Simulation summary

PBEsol gives cubic CaHoPd2 (space group Fm-3m, no. 225) (+3% biaxial strain in the (001) plane, other dimensions held) (remark: not the ground state) a mean distance to the nearest neighbour of 3.057 Å, a shortest distance from Ho to its first shell of neighbours of 3.057 Å and a longest distance from Ho to its first shell of neighbours of 3.057 Å.

PBE predicts that orthorhombic MgGa2As2 (space group Cmmm, no. 65) (on the lattice of CdGa2As2) (remark: doubtful) has a density of states within about 0.2 eV of the Fermi level of 0.364 states/eV per atom.

PET-OMat-S (machine-learned potential) predicts that rhombohedral Ti2Mo2C3 (space group R3m, no. 160) (-1% biaxial strain in the (0001) plane) has an energy relative to the unstrained cell of 3.207 meV/atom and a mean in-plane stress, positive in tension of -4.750 GPa.

PBEsol0 predicts that monoclinic CdMnTe2 (space group Cm, no. 8) (-1.5% biaxial strain in the (001) plane) has a largest spin moment on one atom of 4.411 μB.

PBE gives Mn6IrFeN2 (space group Fm-3m) (+2.4% biaxial strain in the (001) plane, other dimensions held) (remark: doubtful) a density of states within about 0.2 eV of the Fermi level of 0.984 states/eV per atom, a spin polarisation near the Fermi level of 15.13 %, a largest spin moment on one atom of 2.589 μB, an energy relative to the unstrained cell of -59.35 meV/atom and a mean in-plane stress, positive in tension of 1.022 GPa.

PET-OMat-S (machine-learned potential) gives rhombohedral Pt3CuAl4 (space group R3, no. 146) a volume of 14.6 Å³ per atom.

PBE+U gives tetragonal Ca3VO4F (space group I4/mcm, no. 140) a net moment of 0.22 μB per atom.

PBEsol predicts that tetragonal Sr2TiNbO6 (space group P4/mmm, no. 123) (+1.6% uniaxial strain along [001], other dimensions held) has a density of states within about 0.2 eV of the Fermi level of 0.194 states/eV per atom, an energy relative to the unstrained cell of 3.416 meV/atom and a uniaxial stress, positive in tension of 5.313 GPa.